DFT results

Q: What does r²SCAN-D4//ωB97X-D3(BJ) give for the gas-phase ion-pair formation e⁻ + GeHEt3 → GeHEt2⁻ + C2H5⁺ + e⁻ (remark: not checked against measurements)?
A: The minimum energy thermochemically required for the reaction at 0 K is 9.95 eV.

Task: estimate the B2GP-PLYP-D3(BJ)//ωB97X-D3(BJ) result for the gas-phase dissociative electron attachment e⁻ + SiH2(NMe2) → SiH2⁻ + NMe2 (remark: not checked against measurements).
Answer: minimum energy thermochemically required for the reaction at 0 K 2.03 eV

Task: estimate the B2GP-PLYP-D3(BJ)//ωB97X-D3(BJ) result for the gas-phase ion-pair formation e⁻ + SnMe2(OMe)2 → SnMe2(OMe)⁺ + OCH3⁻ + e⁻ (remark: not checked against measurements).
Answer: minimum energy thermochemically required for the reaction at 0 K 8.45 eV

Q: What does B2GP-PLYP-D3(BJ)//ωB97X-D3(BJ) give for the polar dissociation of an isolated InCl(NH₂) molecule to In(NH₂)⁺ and Cl⁻ by electron impact (remark: not checked against measurements)?
A: The minimum energy thermochemically required for the reaction at 0 K is 6.53 eV.

Q: What does B2GP-PLYP-D3(BJ)//ωB97X-D3(BJ) give for the gas-phase dissociative ionization e⁻ + BH(NMe2)2 → BH(NMe2) + NMe2⁺ + 2 e⁻ (remark: not checked against measurements; a ground state's spin is unsure; the ion is taken intact, though it has a lower isomer)?
A: The minimum energy thermochemically required for the reaction at 0 K is 13.56 eV.

Q: What does r²SCAN-D4//ωB97X-D3(BJ) give for the gas-phase dissociative ionization e⁻ + MeCp → C5H4 (SMILES [C]1C=CC=C1) + CH3⁺ + 2 e⁻ (parent molecule: methylcyclopentadienyl radical) (remark: not checked against measurements)?
A: The minimum energy thermochemically required for the reaction at 0 K is 14.36 eV.

Task: estimate the r²SCAN-D4//ωB97X-D3(BJ) result for the gas-phase dissociative ionization e⁻ + GeMe3(OPh) → GeMe2(OPh)⁺ + CH3 + 2 e⁻ (remark: not checked against measurements).
Answer: minimum energy thermochemically required for the reaction at 0 K 9.59 eV

Task: estimate the B2GP-PLYP-D3(BJ)//ωB97X-D3(BJ) result for the gas-phase electron–BH₂Br collision process yielding the BHBr⁺ fragment ion, a neutral H atom and 2 free electrons (remark: not checked against measurements).
Answer: minimum energy thermochemically required for the reaction at 0 K 11.78 eV

Task: estimate the B2GP-PLYP-D3(BJ)//ωB97X-D3(BJ) result for the gas-phase dissociative electron attachment e⁻ + SiBr(NMe2) → Si(NMe2) + Br⁻ (remark: not checked against measurements).
Answer: minimum energy thermochemically required for the reaction at 0 K 0.54 eV

Task: estimate the r²SCAN-D4//ωB97X-D3(BJ) result for the gas-phase dissociative electron attachment e⁻ + HiPr-fmd → (CH3)2CHNCHNH⁻ + iPr (parent molecule: N,N'-diisopropylformamidine) (remark: not checked against measurements).
Answer: minimum energy thermochemically required for the reaction at 0 K 1.25 eV

Task: estimate the ωB97M-V//ωB97X-D3(BJ) result for the gas-phase dissociative ionization e⁻ + MgCl(NHtBu) → MgCl⁺ + NHtBu + 2 e⁻ (remark: not checked against measurements).
Answer: minimum energy thermochemically required for the reaction at 0 K 10.97 eV

Q: What does B2GP-PLYP-D3(BJ)//ωB97X-D3(BJ) give for the process RuH₃(g) + e⁻ → RuH₂⁺(g, rearranged) + H(g) + 2e⁻ (remark: not checked against measurements)?
A: The minimum energy thermochemically required for the reaction at 0 K is 9.80 eV.

Q: What does B2GP-PLYP-D3(BJ)//ωB97X-D3(BJ) give for the gas-phase dissociative ionization e⁻ + GeMe3(NCO) → GeMe3⁺ + NCO + 2 e⁻ (remark: not checked against measurements)?
A: The minimum energy thermochemically required for the reaction at 0 K is 10.94 eV.

Q: What does CCSD(T)//ωB97X-D3(BJ) give for the gas-phase dissociative electron attachment e⁻ + GeHBr3 → GeHBr2⁻ + Br (remark: not checked against measurements)?
A: The minimum energy thermochemically required for the reaction at 0 K is 0.14 eV.

Task: estimate the r²SCAN-D4//ωB97X-D3(BJ) result for the gas-phase dissociative ionization e⁻ + AsHCl2 → AsCl2⁺ + H + 2 e⁻ (remark: not checked against measurements).
Answer: minimum energy thermochemically required for the reaction at 0 K 11.32 eV

Task: estimate the PBE0-D3(BJ)//ωB97X-D3(BJ) result for the polar dissociation of an isolated SiHBr₃ molecule to SiBr₃⁺ and H⁻ by electron impact (remark: not checked against measurements).
Answer: minimum energy thermochemically required for the reaction at 0 K 10.62 eV

Q: What does ωB97M-V//ωB97X-D3(BJ) give for the gas-phase dissociative electron attachment e⁻ + CH2=NH → CH2 + NH⁻ (parent molecule: methanimine) (remark: not checked against measurements)?
A: The minimum energy thermochemically required for the reaction at 0 K is 6.43 eV.

Q: What does CCSD(T)//ωB97X-D3(BJ) give for the gas-phase ion-pair formation e⁻ + Sn(OAc) → Sn⁺ + OAc⁻ + e⁻ (remark: not checked against measurements)?
A: The minimum energy thermochemically required for the reaction at 0 K is 7.98 eV.

Task: estimate the PBE0-D3(BJ)//ωB97X-D3(BJ) result for the gas-phase electron–MoF₃Cl collision process yielding the MoF₂Cl⁺ fragment ion, a neutral F atom and 2 free electrons (remark: not checked against measurements).
Answer: minimum energy thermochemically required for the reaction at 0 K 13.74 eV

Q: What does B2GP-PLYP-D3(BJ)//ωB97X-D3(BJ) give for the gas-phase dissociative electron attachment e⁻ + SnH3Et → SnH3⁻ + C2H5 (remark: not checked against measurements)?
A: The minimum energy thermochemically required for the reaction at 0 K is 0.90 eV.

Q: What does r²SCAN-D4//ωB97X-D3(BJ) give for the gas-phase dissociative electron attachment e⁻ + SiFClBr2 → SiClBr2 + F⁻ (remark: not checked against measurements)?
A: The minimum energy thermochemically required for the reaction at 0 K is 3.00 eV.

Task: estimate the ωB97M-V//ωB97X-D3(BJ) result for the gas-phase dissociative ionization e⁻ + Co(acac) → Co + acac⁺ (rearranged) + 2 e⁻ (acac: acetylacetonato) (remark: not checked against measurements).
Answer: minimum energy thermochemically required for the reaction at 0 K 12.18 eV

Q: What does PBE0-D3(BJ)//ωB97X-D3(BJ) give for the polar dissociation of an isolated GeH₂(GeH₃) molecule to GeH₂⁻ and GeH₃⁺ by electron impact (remark: not checked against measurements)?
A: The minimum energy thermochemically required for the reaction at 0 K is 8.87 eV.

Q: What does CCSD(T)//ωB97X-D3(BJ) give for the gas-phase ion-pair formation e⁻ + AuMe3 → AuMe2⁻ + CH3⁺ + e⁻ (remark: not checked against measurements)?
A: The minimum energy thermochemically required for the reaction at 0 K is 8.80 eV.